First-principles data

Within PET-OMat-S (machine-learned potential), intermetallic MoPt (001) in No. 51 (14.7 Å film) is found to have a surface energy σ of 2.02 J m⁻². Within PBE, the (100) surface of Si2CN4 in Aea2 (13.8 Å film) is found to have a surface energy σ of 1.21 J m⁻². Within optB88-vdW, the (11-20) face of MoP (molybdenum monophosphide) in No. 187 (4.8 Å film) (remark: doubtful: it includes the strain energy of another functional's geometry) is found to have a surface energy σ of 2.47 J m⁻². The (100) surface of GaAlO3 in Pmn21 (6.1 Å film) was studied in MACE-MPA-0 (machine-learned potential) (remark: doubtful: the cells may differ in a second way, such as a distortion that only some of them made, so their differences needn't come from the stated change), where its surface energy σ equals 0.86 J m⁻². Within LDA, rutile germanium(IV) oxide (100) (11.2 Å film) is found to have a surface energy σ of 1.37 J m⁻². The (311) face of SrH2 (strontium dihydride) in No. 225 (10.6 Å film) was studied in r2SCAN (remark: doubtful: it includes the strain energy of another functional's geometry), where its surface energy σ equals 0.82 J m⁻². Within r2SCAN, the (010) surface of brookite TiO2 in Pbca (9.2 Å film) (remark: doubtful: it includes the strain energy of another functional's geometry) is found to have a surface energy σ of 1.19 J m⁻². Experimentally, TiO2 (brookite, Pbca) has a mean surface energy of 1 J/m² (calorimetry). Within r2SCAN, intermetallic YCu (110) in No. 221 (7.4 Å film) (remark: doubtful: it includes the strain energy of another functional's geometry) is found to have a surface energy σ of 1.20 J m⁻². The (010) surface of Lu2YN3 in Immm (9.6 Å film) was studied in PBEsol (remark: doubtful: it includes the strain energy of another functional's geometry), where its surface energy σ equals 1.27 J m⁻². Within PBE, the (100) surface of Ru2Ir in Immm (9.5 Å film) is found to have a surface energy σ of 2.96 J m⁻². Within r2SCAN+rVV10, the (100) surface of AuIn4 in C2/m (9.2 Å film) (remark: doubtful: it includes the strain energy of another functional's geometry) is found to have a surface energy σ of 0.61 J m⁻². Within MACE-MPA-0+D3(BJ) (machine-learned potential), Al2CTe (11-20) in No. 160 (3.6 Å film) is found to have a surface energy σ of 0.69 J m⁻². Within PET-OMAD-S (machine-learned potential), the (001) face of NiSi (nickel monosilicide) in No. 59 (9.4 Å film) is found to have a surface energy σ of 1.92 J m⁻². The (0001) face of SnO2 (tin(IV) oxide) in No. 152 (12.5 Å film) was studied in PBEsol, where its surface energy σ equals 0.35 J m⁻². Within PBE, the (110) surface of Co2FeAl in Fm-3m (8.0 Å film) (remark: doubtful: it includes the strain energy of another functional's geometry) is found to have a surface energy σ of 2.66 J m⁻². GaAl2As2P (010) in No. 8 (6.0 Å film) was studied in PET-MAD-S 1.6+D3(BJ) (machine-learned potential), where its surface energy σ equals 1.04 J m⁻².